Calculated properties

- defect chalcopyrite zinc indium telluride: r²SCAN+rVV10 electron effective mass for density of states calculations 0.15 m0, lightest principal electron mass 0.14 m0, largest principal value of the conduction-band effective mass tensor 0.20 m0, energy of the next band above the CBM at the same k-point, relative to the CBM 0.40 eV, valence-band DOS effective mass 1.28 m0, m$_{h}$* along the lightest direction 0.47 m0
- PbSbO2Br in Cmcm: r²SCAN+rVV10 electron effective mass for density of states calculations 0.32 m0, lightest principal electron mass 0.26 m0, largest principal value of the conduction-band effective mass tensor 0.46 m0, energy of the next band above the CBM at the same k-point, relative to the CBM 0.39 eV, valence-band DOS effective mass 4.37 m0, m$_{h}$* along the lightest direction 1.23 m0
- triclinic Mg$_{13}$Zn$_{5}$Te$_{6}$O$_{36}$ in P1, no. 1: DFT-r2SCAN electron effective mass for density of states calculations 0.39 m0, lightest principal electron mass 0.39 m0, largest principal value of the conduction-band effective mass tensor 0.41 m0, energy of the next band above the CBM at the same k-point, relative to the CBM 1.23 eV, valence-band DOS effective mass 5.21 m0, m$_{h}$* along the lightest direction 3.34 m0
- trigonal HgAs$_{2}$O$_{6}$ in P$\bar{3}$1m, no. 162: DFT-r2SCAN electron effective mass for density of states calculations 0.23 m0, lightest principal electron mass 0.23 m0, largest principal value of the conduction-band effective mass tensor 0.24 m0, energy of the next band above the CBM at the same k-point, relative to the CBM 4.06 eV, valence-band DOS effective mass 6.97 m0, m$_{h}$* along the lightest direction 0.74 m0
- Ge4Te3I2 in Cm: r²SCAN+rVV10 electron effective mass for density of states calculations 1.13 m0, lightest principal electron mass 0.23 m0, largest principal value of the conduction-band effective mass tensor 5.15 m0, energy of the next band above the CBM at the same k-point, relative to the CBM 0.09 eV, valence-band DOS effective mass 0.51 m0, m$_{h}$* along the lightest direction 0.13 m0
- orthorhombic GaSi$_{2}$P in Pmm2, no. 25: DFT-r2SCAN electron effective mass for density of states calculations 0.81 m0, lightest principal electron mass 0.28 m0, largest principal value of the conduction-band effective mass tensor 0.63 m0, energy of the next band above the CBM at the same k-point, relative to the CBM 0.55 eV, valence-band DOS effective mass 0.88 m0, m$_{h}$* along the lightest direction 0.28 m0
- β-cuprous iodide in P$\bar{3}$m1, no. 164: r²SCAN+rVV10 electron effective mass for density of states calculations 0.25 m0, lightest principal electron mass 0.18 m0, largest principal value of the conduction-band effective mass tensor 0.31 m0, energy of the next band above the CBM at the same k-point, relative to the CBM 1.42 eV, valence-band DOS effective mass 3.87 m0, m$_{h}$* along the lightest direction 2.00 m0 [lab value: CuI (F-43m): hole mass 1.4 m_e (from emission band temperature shift, exciton-electron collision emission); CuI (cubic (Td)): electron mass 0.3 m_e (single crystal)]
- rhombohedral calcium tin oxide in R$\bar{3}$, no. 148: DFT-r2SCAN electron effective mass for density of states calculations 0.393 m0, lightest principal electron mass 0.372 m0, largest principal value of the conduction-band effective mass tensor 0.464 m0, energy of the next band above the CBM at the same k-point, relative to the CBM 3.47 eV, valence-band DOS effective mass 16.58 m0, m$_{h}$* along the lightest direction 3.399 m0
- Li8PtO6 in R-3: DFT-r2SCAN electron effective mass for density of states calculations 7.42 m0, lightest principal electron mass 3.12 m0, largest principal value of the conduction-band effective mass tensor 3.78 m0, energy of the next band above the CBM at the same k-point, relative to the CBM 0.39 eV, valence-band DOS effective mass 6.49 m0, m$_{h}$* along the lightest direction 2.44 m0
- monoclinic Tl$_{2}$ZrS$_{3}$ in P2$_{1}$/m, no. 11: DFT-r2SCAN electron effective mass for density of states calculations 2.93 m0, lightest principal electron mass 0.51 m0, largest principal value of the conduction-band effective mass tensor 26.81 m0, energy of the next band above the CBM at the same k-point, relative to the CBM 0.24 eV, valence-band DOS effective mass 0.65 m0, m$_{h}$* along the lightest direction 0.19 m0
- rhombohedral Na$_{3}$SnSb$_{3}$Te$_{7}$ in R3, no. 146: r²SCAN+rVV10 electron effective mass for density of states calculations 1.70 m0, lightest principal electron mass 0.18 m0, largest principal value of the conduction-band effective mass tensor 0.33 m0, energy of the next band above the CBM at the same k-point, relative to the CBM 0.28 eV, valence-band DOS effective mass 0.51 m0, m$_{h}$* along the lightest direction 0.26 m0
- tetragonal CsMnBi in P4/nmm, no. 129: r²SCAN+rVV10 electron effective mass for density of states calculations 0.53 m0, lightest principal electron mass 0.33 m0, largest principal value of the conduction-band effective mass tensor 1.27 m0, energy of the next band above the CBM at the same k-point, relative to the CBM 0.04 eV, valence-band DOS effective mass 2.15 m0, m$_{h}$* along the lightest direction 0.50 m0
- LaCd2SbO6 in P42/n: DFT-r2SCAN electron effective mass for density of states calculations 0.28 m0, lightest principal electron mass 0.28 m0, largest principal value of the conduction-band effective mass tensor 0.31 m0, energy of the next band above the CBM at the same k-point, relative to the CBM 2.68 eV, valence-band DOS effective mass 2.60 m0, m$_{h}$* along the lightest direction 2.56 m0
- IrSeBr in F-43m: r²SCAN+rVV10 electron effective mass for density of states calculations 0.91 m0, lightest principal electron mass 0.45 m0, largest principal value of the conduction-band effective mass tensor 0.448 m0, energy of the next band above the CBM at the same k-point, relative to the CBM 0.61 eV, valence-band DOS effective mass 5.543 m0, m$_{h}$* along the lightest direction 1.489 m0
- orthorhombic LiCaSb in Pnma, no. 62: DFT-r2SCAN electron effective mass for density of states calculations 1.03 m0, lightest principal electron mass 0.28 m0, largest principal value of the conduction-band effective mass tensor 1.10 m0, energy of the next band above the CBM at the same k-point, relative to the CBM 0.58 eV, valence-band DOS effective mass 0.36 m0, m$_{h}$* along the lightest direction 0.16 m0
- orthorhombic CuSiSe$_{2}$Br in Pmn2$_{1}$, no. 31: r²SCAN+D4 electron effective mass for density of states calculations 2.11 m0, closest approach in energy of the next band to the lowest conduction band in the vicinity of the CBM 0.00 eV, lightest principal electron mass 0.14 m0, largest principal value of the conduction-band effective mass tensor 5.58 m0, energy of the next band above the CBM at the same k-point, relative to the CBM 0.15 eV, valence-band DOS effective mass 1.35 m0